First-principles data

- H1 La1 O1 Se1 (P4/nmm, no. 129): r2SCAN bulk modulus B 26 GPa